First-principles data

SrSnBr4 (P2/m) / r2SCAN+rVV10 / a-axis length 6.201 angstrom / b-axis lattice constant 4.425 angstrom / lattice parameter c 7.695 angstrom / ρ_calc 4.137 g/cm3 / avg. NN distance rNN 3.003 angstrom / average distance from Sn to its 6 nearest neighbors 2.999 angstrom
Ag2ZnSiS4 (Pmn2_1, no. 31) / r2SCAN / a-axis length 7.323 angstrom / b-axis lattice constant 7.044 angstrom / lattice parameter c 6.444 angstrom / ρ_calc 4.371 g/cm3 / avg. NN distance rNN 2.254 angstrom / average distance from S to its 4 nearest neighbors 2.400 angstrom; vs lab value: Ag2ZnSiS4 (monoclinic, Pc): density = 4.366 g/cm³ (calculated from X-ray cell)
ordered MgSe0.4Te0.6 (I-4m2, no. 119), +0.8% uniaxial deformation along [001] / r2SCAN / a-axis length 4.429 angstrom / lattice parameter c 31.22 angstrom / ρ_calc 3.590 g/cm3 / avg. NN distance rNN 2.695 angstrom / shortest bond length from Se to its first coordination sphere 2.607 angstrom / maximum first-shell Se–neighbour separation r_max 2.615 angstrom
CuInSiS4 (I-4) / r2SCAN / a-axis length 5.596 angstrom / lattice parameter c 9.746 angstrom / ρ_calc 3.642 g/cm3 / avg. NN distance rNN 2.209 angstrom / shortest bond length from Cu to its first coordination sphere 2.301 angstrom / maximum first-shell Cu–neighbour separation r_max 2.301 angstrom
PtNiCuAl3 (P3m1, no. 156), +2.4% uniaxial deformation along [1-100] / r2SCAN / a-axis length 4.248 angstrom / lattice parameter c 5.144 angstrom / ρ_calc 8.392 g/cm3 / avg. NN distance rNN 2.513 angstrom / shortest bond length from Pt to its first coordination sphere 2.550 angstrom / maximum first-shell Pt–neighbour separation r_max 2.614 angstrom
In2N (R-3m) / r2SCAN / a-axis length 3.404 angstrom / lattice parameter c 31.05 angstrom / ρ_calc 7.790 g/cm3 / avg. NN distance rNN 2.384 angstrom
Pb6S2Se3Te (P2/m) / r2SCAN / a-axis length 7.552 angstrom / b-axis lattice constant 4.361 angstrom / lattice parameter c 10.69 angstrom / ρ_calc 7.887 g/cm3 / avg. NN distance rNN 3.049 angstrom / conventional unit cell angle β 90.09 degrees
Zr2Co2Ag (Immm, no. 71), +0.75% isotropic strain within the (001) plane / r2SCAN / a-axis length 4.294 angstrom / b-axis lattice constant 5.317 angstrom / lattice parameter c 7.304 angstrom / ρ_calc 8.130 g/cm3 / avg. NN distance rNN 2.454 angstrom / shortest bond length from Ag to its first coordination sphere 2.657 angstrom
PdSnSe4 (C2/m, no. 12) / r2SCAN+D3(BJ) / a-axis length 11.60 angstrom / b-axis lattice constant 3.781 angstrom / lattice parameter c 6.476 angstrom / ρ_calc 6.437 g/cm3 / avg. NN distance rNN 2.553 angstrom / conventional unit cell angle β 100.7 degrees
wurtzite aluminum antimonide, -2.25% isotropic strain within the (0001) plane / r2SCAN / a-axis length 4.261 angstrom / lattice parameter c 7.258 angstrom / ρ_calc 4.329 g/cm3 / avg. NN distance rNN 2.638 angstrom / shortest bond length from Al to its first coordination sphere 2.638 angstrom / maximum first-shell Al–neighbour separation r_max 2.677 angstrom; vs lab value: unstrained AlSb (cubic, F-43m): density = 4.26 g/cm³ (298 K)
CaZn2Bi2 (C2/m, no. 12) / PBEsol / a-axis length 7.853 angstrom / b-axis lattice constant 4.542 angstrom / lattice parameter c 7.482 angstrom / ρ_calc 7.328 g/cm3 / avg. NN distance rNN 2.860 angstrom / average distance from Ca to its 6 nearest neighbors 3.226 angstrom
Y10PN (P2/m, no. 10), +1% isotropic strain within the (001) plane / r2SCAN / a-axis length 6.473 angstrom / b-axis lattice constant 3.679 angstrom / lattice parameter c 15.15 angstrom / ρ_calc 4.347 g/cm3 / avg. NN distance rNN 3.048 angstrom / shortest bond length from Y to its first coordination sphere 2.466 angstrom
GaAl2N3 (P-3m1), at 8 GPa / r2SCAN / a-axis length 2.871 angstrom / lattice parameter c 7.040 angstrom / ρ_calc 5.475 g/cm3 / avg. NN distance rNN 2.019 angstrom / shortest bond length from N to its first coordination sphere 2.007 angstrom / maximum first-shell N–neighbour separation r_max 2.069 angstrom
HfNb5Pd2 (Immm, no. 71) / r2SCAN / a-axis length 3.534 angstrom / b-axis lattice constant 4.412 angstrom / lattice parameter c 18.00 angstrom / ρ_calc 10.12 g/cm3 / avg. NN distance rNN 2.772 angstrom / shortest bond length from Pd to its first coordination sphere 2.738 angstrom
Pd5InSb (P4/mmm, no. 123) / r2SCAN / a-axis length 4.070 angstrom / lattice parameter c 7.304 angstrom / ρ_calc 10.55 g/cm3 / avg. NN distance rNN 2.697 angstrom
KRbRuO2Cl4 (I-4m2, no. 119) / r2SCAN / a-axis length 7.123 angstrom / lattice parameter c 8.816 angstrom / ρ_calc 2.966 g/cm3 / avg. NN distance rNN 2.386 angstrom
La4NiPt3Si4 (C2, no. 5), under 1.5 GPa pressure / r2SCAN / a-axis length 5.984 angstrom / b-axis lattice constant 14.40 angstrom / lattice parameter c 5.985 angstrom / ρ_calc 8.449 g/cm3 / avg. NN distance rNN 2.630 angstrom / shortest bond length from Pt to its first coordination sphere 2.442 angstrom
LaYZnGa (Imm2, no. 44) / r2SCAN / a-axis length 5.196 angstrom / b-axis lattice constant 5.196 angstrom / lattice parameter c 7.344 angstrom / ρ_calc 6.079 g/cm3 / avg. NN distance rNN 3.180 angstrom / average distance from Ga to its 8 nearest neighbors 3.181 angstrom
Zr4Ta (P-1, no. 2) / PBEsol / a-axis length 3.454 angstrom / b-axis lattice constant 5.781 angstrom / lattice parameter c 5.784 angstrom / ρ_calc 8.608 g/cm3 / avg. NN distance rNN 2.904 angstrom / average distance from Ta to its 8 nearest neighbors 2.907 angstrom
ordered PbSe0.5S0.5 (C2/m, no. 12) / r2SCAN / a-axis length 14.25 angstrom / b-axis lattice constant 4.296 angstrom / lattice parameter c 7.438 angstrom / ρ_calc 7.781 g/cm3 / avg. NN distance rNN 3.017 angstrom / conventional unit cell angle β 99.98 degrees
Ca4BiTeSBr (I-4m2, no. 119) / r2SCAN / a-axis length 6.197 angstrom / lattice parameter c 12.42 angstrom / ρ_calc 4.238 g/cm3 / avg. NN distance rNN 2.993 angstrom
In4P3As (P3m1) / r2SCAN / a-axis length 4.204 angstrom / lattice parameter c 13.81 angstrom / ρ_calc 4.928 g/cm3 / avg. NN distance rNN 2.571 angstrom
PdIn2 (Fm-3m, no. 225) / r2SCAN / a-axis length 6.394 angstrom / ρ_calc 8.538 g/cm3 / avg. NN distance rNN 2.769 angstrom
Al5P2As2Sb (Imm2, no. 44) / r2SCAN / a-axis length 4.028 angstrom / b-axis lattice constant 4.029 angstrom / lattice parameter c 28.43 angstrom / ρ_calc 3.372 g/cm3 / avg. NN distance rNN 2.447 angstrom
galena (PbS) (Fm-3m), +2% biaxial strain in the (111) plane / PBEsol / a-axis length 5.937 angstrom / ρ_calc 7.603 g/cm3 / avg. NN distance rNN 2.969 angstrom / shortest bond length from S to its first coordination sphere 2.969 angstrom / maximum first-shell S–neighbour separation r_max 2.969 angstrom / out-of-plane strain normal to (111) -2.318 %; vs lab value: unstrained PbS (cubic, Fm-3m): density = 7.61 g/cm³; unstrained PbS (halite, Fm-3m): a = 5.936 Å (298 K)
LaSn (P21/m) / r2SCAN / a-axis length 4.843 angstrom / b-axis lattice constant 4.443 angstrom / lattice parameter c 6.471 angstrom / ρ_calc 6.626 g/cm3 / avg. NN distance rNN 3.185 angstrom / average distance from Sn to its 9 nearest neighbors 3.331 angstrom
Ga3AlAs2Sb2 (R3m, no. 160), -2% uniaxial deformation along [1-100] / PBEsol / a-axis length 4.124 angstrom / lattice parameter c 40.99 angstrom / ρ_calc 5.124 g/cm3 / avg. NN distance rNN 2.511 angstrom / shortest bond length from Ga to its first coordination sphere 2.459 angstrom / maximum first-shell Ga–neighbour separation r_max 2.649 angstrom
Ga4AlP2Sb3 (Cm, no. 8) / r2SCAN / a-axis length 13.70 angstrom / b-axis lattice constant 4.149 angstrom / lattice parameter c 10.17 angstrom / ρ_calc 4.842 g/cm3 / avg. NN distance rNN 2.483 angstrom / conventional unit cell angle β 119.5 degrees
RbMoTeO6 (P312, no. 149), -1% uniaxial deformation along [0001] / r2SCAN / a-axis length 5.334 angstrom / lattice parameter c 6.120 angstrom / ρ_calc 4.461 g/cm3 / avg. NN distance rNN 2.060 angstrom / shortest bond length from O to its first coordination sphere 1.948 angstrom / maximum first-shell O–neighbour separation r_max 1.977 angstrom
Ir5RhSi4 (C2/m), +1.2% biaxial strain in the (001) plane / r2SCAN / a-axis length 12.47 angstrom / b-axis lattice constant 4.035 angstrom / lattice parameter c 6.873 angstrom / ρ_calc 13.67 g/cm3 / avg. NN distance rNN 2.415 angstrom / shortest bond length from Ir to its first coordination sphere 2.385 angstrom
Y3LuCo4 (Cm, no. 8), under 2.5 GPa pressure / r2SCAN / a-axis length 8.076 angstrom / b-axis lattice constant 7.605 angstrom / lattice parameter c 5.365 angstrom / ρ_calc 7.367 g/cm3 / avg. NN distance rNN 2.512 angstrom / shortest bond length from Co to its first coordination sphere 2.189 angstrom
RhCuTe4 (P2/m, no. 10), under 8 GPa pressure / r2SCAN / a-axis length 5.042 angstrom / b-axis lattice constant 3.890 angstrom / lattice parameter c 6.764 angstrom / ρ_calc 8.471 g/cm3 / avg. NN distance rNN 2.589 angstrom / shortest bond length from Te to its first coordination sphere 2.565 angstrom